DFT results

Calculations on the (010) surface of Ca2CrTaO6 (P21/c) (ending in 2 O over Ca, from the bulk band edges) with r2SCAN+U yield an EA of 3.0 eV.

With r²SCAN, we obtain for the (10-14) surface plane of geikielite (magnesium titanate) (O termination above 2 O, from the bulk band edges) an EA of 3.6 eV.

With HSE, we obtain for a BaO₃Zn₂(010) slab (Immm) (BaO3Zn2 termination above BaO3Zn2, from the bulk band edges) an EA of 2.0 eV.

Calculations on an O₇Si₂Ti₂(110) slab (C2/m) (2 O termination above Ti, from the bulk band edges) with r2SCAN+U yield an EA of 3.1 eV.

Calculations on the (21-1) surface of Zn3(HPO4)(SeO3)2·H2O (P-1) (ending in O over HO8Se, from the bulk band edges) with r²SCAN yield an EA of 2.7 eV.

With r²SCAN, we obtain for a BGa₇N₈(010) slab (Cm) (N termination above Ga₄N₂, from the bulk band edges) an EA of 3.2 eV.

With HSE, we obtain for a C₈H₄ClN₂OTl(012) slab (P2₁/c) (H termination above TlH₂ and C, from the bulk band edges) an EA of 2.1 eV.

With HSE, we obtain for the (110) surface of In3AlAs4 (P-43m) (ending in InAlAs2 over As, from the bulk band edges) an EA of 4.4 eV.

Calculations on a half-Heusler AlLiSi(311) slab (half a layer of Li termination above Si, from the bulk band edges) with r²SCAN yield an EA of 3.9 eV.

With r2SCAN+rVV10, we obtain for the (101) surface of Sb2S3 (P21/m) (ending in S over Sb, from the bulk band edges) an EA of 4.1 eV.

Calculations on an apatite-type Ba₁₀O₂₄P₆S(01-11) slab (O termination above Ba, O, O, PO, Ba, O, Ba, O, P and BaO₃, from the bulk band edges) with r²SCAN yield an EA of 0.7 eV.

Calculations on an Ag₂CdGeSe₃Te(111) slab (Cm) (Se termination above Ge, Se and Ag, from the bulk band edges) with HSE yield an EA of 4.9 eV.

Calculations on a chalcopyrite silver aluminum sulfide(110) slab (I-42d) (S termination above AgAl, from the bulk band edges) with r²SCAN yield an EA of 3.9 eV.

Calculations on an Au₃CsSe₂(0001) slab (P-3m1) (half a layer of Cs termination above Se, from the bulk band edges) with r2SCAN+rVV10 yield an EA of 2.0 eV.

With HSE, we obtain for an As₄Ca₃(130) slab (Fdd2) (Ca (out of 3 Ca) termination above half a layer of As and 2 As, from the bulk band edges) an EA of 2.8 eV.

Calculations on a H₃ISr₂(10-10) slab (P-3m1) (half a layer of HI termination above SrH, from the bulk band edges) with r²SCAN yield an EA of 1.9 eV.

Calculations on a SmSI-type hafnium nitride chloride(0001) slab (Cl termination above Hf, from the bulk band edges) with r2SCAN+rVV10 yield an EA of 4.3 eV.

With HSE, we obtain for the (20-1) surface of Tl2Hg3S4 (C2/c) (ending in S over Hg and Tl, from the bulk band edges) an EA of 3.6 eV.

Calculations on a tristrontium silicate(101) slab (P4/ncc) (half a layer of O termination above O, from the bulk band edges) with HSE yield an EA of 0.2 eV.

Calculations on the (111) surface of spinel ZnIn2O4 (Fd-3m) (ending in half a plane of In over Zn, from the bulk band edges) with r²SCAN yield an EA of 3.9 eV.

Calculations on a Ge₃Mg₂O₈(111) slab (C2/m) (O termination above GeO, from the bulk band edges) with HSE yield an EA of 3.5 eV.

With HSE, we obtain for the (001) surface of CrTaF6 (I4/mmm) (ending in F over CrTaF4, from the bulk band edges) an EA of 2.7 eV.

With r2SCAN+rVV10, we obtain for a CsI₄(001) slab (P2₁/c) (CsI termination above I, from the bulk band edges) an EA of 3.6 eV.

Calculations on a Hf₇O₁₆Zr(001) slab (P1) (2 O termination above 2 O, 2 Hf and HfZr, from the bulk band edges) with r²SCAN yield an EA of 3.1 eV.